First-principles data

| Crystal | Symmetry | System | Functional | Remark | Result |
|---|---|---|---|---|---|
| VHfO4 | #109 | - | PBEsol | - | density of states within about 0.4 eV of the Fermi energy 0.363 states/eV per atom; spin polarisation near the Fermi level 98.44 %; largest local spin magnetic moment μ_spin 1.168 μ_B |
| BaFe2S3 | Cmcm | +1.5% uniaxial strain along [100] | PBE | doubtful | density of states within about 0.4 eV of the Fermi energy 0.664 states/eV per atom; strain energy 0.853 meV/atom; uniaxial stress σ (positive in tension) 0.995 GPa |
| NbTa2Ti3C6 | #156 | (0001) in-plane biaxial strain of +1.6% | PBE | - | density of states within about 0.4 eV of the Fermi energy 0.292 states/eV per atom |
| PtW2TaSe8 | #187 | - | rSCAN | - | density of states within about 0.4 eV of the Fermi energy 0.379 states/eV per atom |
| W3NbSe8 | #25 | - | PBE+D3(BJ) | - | density of states within about 0.4 eV of the Fermi energy 0.265 states/eV per atom |
| Zr2W3Ti3Si8 | Pmm2 | +1.5% uniaxial strain along [001] | optB88-vdW | - | density of states within about 0.4 eV of the Fermi energy 0.591 states/eV per atom |
| VNb5N6 | P-6m2 | - | PBE | - | density of states within about 0.4 eV of the Fermi energy 0.278 states/eV per atom |
| HfNbV2O8 | C2/m | spins ferromagnetic | MS2 | doubtful | density of states within about 0.4 eV of the Fermi energy 0.227 states/eV per atom; spin polarisation near the Fermi level 99.94 % |
| Nb2HfPb3O9 | #65 | (100) in-plane biaxial strain of +1% | PBE | - | density of states within about 0.4 eV of the Fermi energy 0.309 states/eV per atom |
| RuTaS4 | #14 | at 5 GPa | PBEsol | - | density of states within about 0.4 eV of the Fermi energy 0.464 states/eV per atom |
| ReTiS3Se | #156 | (0001) plane strained biaxially by -3%, remaining dimensions unchanged | LDA | doubtful | density of states within about 0.4 eV of the Fermi energy 0.630 states/eV per atom |
| TiMoSSe3 | P3m1 | -2% biaxial strain in the (0001) plane | PBE+D3(BJ) | - | density of states within about 0.4 eV of the Fermi energy 0.310 states/eV per atom; strain energy 10.32 meV/atom; mean in-plane stress σ∥ (positive = tensile) -4.040 GPa |
| Mo3ZrCr4N8 | #8 | -1.2% [010] uniaxial strain | PBEsol | - | density of states within about 0.4 eV of the Fermi energy 0.545 states/eV per atom; strain energy 1.989 meV/atom; uniaxial stress σ (positive in tension) -5.632 GPa |
| VBiS4 | #187 | antiferromagnetic order between adjacent (0001) planes | PBE+D3(BJ) | - | density of states within about 0.4 eV of the Fermi energy 0.681 states/eV per atom; largest local spin magnetic moment μ_spin 0.850 μ_B; ΔE with respect to the FM-initialized state -6.89 meV per V atom |
| ordered Hf0.25Ti0.75Si | #11 | uniaxial ε_[100] = -2.25%, ε⊥ = 0 | r2SCAN | - | density of states within about 0.4 eV of the Fermi energy 0.341 states/eV per atom; strain energy 8.468 meV/atom; uniaxial stress σ (positive in tension) -7.805 GPa |
| W2HfN3 | #10 | - | SCAN | - | density of states within about 0.4 eV of the Fermi energy 0.493 states/eV per atom |
| delta3-MoN | - | - | PBE+D2 | - | density of states within about 0.4 eV of the Fermi energy 0.388 states/eV per atom |
| Pt7Co6Fe | #123 | at 10 GPa | WC | - | density of states within about 0.4 eV of the Fermi energy 1.141 states/eV per atom; spin polarisation near the Fermi level -52.19 %; largest local spin magnetic moment μ_spin 2.885 μ_B |
| W3Mo5N8 | Cm | +3% biaxial strain in the (001) plane, other dimensions held | r2SCAN | - | density of states within about 0.4 eV of the Fermi energy 0.356 states/eV per atom |
| AlW2Ti2C3 | #156 | +2% [0001] uniaxial strain | r2SCAN | - | density of states within about 0.4 eV of the Fermi energy 0.284 states/eV per atom; strain energy 4.629 meV/atom; uniaxial stress σ (positive in tension) 6.360 GPa |
| HfNbC2 | P4/mmm | - | PBE | - | density of states within about 0.4 eV of the Fermi energy 0.302 states/eV per atom |
| Co2AuNiAs2 | P-62m | - | PBEsol | doubtful: the average over energy may be far from the value at the Fermi level itself, and can even change the other way | density of states within about 0.4 eV of the Fermi energy 0.893 states/eV per atom |
| NiCoSi4 | #166 | (0001) in-plane biaxial strain of -0.8% | r2SCAN+rVV10 | - | density of states within about 0.4 eV of the Fermi energy 0.171 states/eV per atom |
| GeSi9C2 | Cm | +3% biaxial strain in the (010) plane | r2SCAN | - | density of states within about 0.4 eV of the Fermi energy 0.106 states/eV per atom; strain energy 23.69 meV/atom; mean in-plane stress σ∥ (positive = tensile) 7.366 GPa |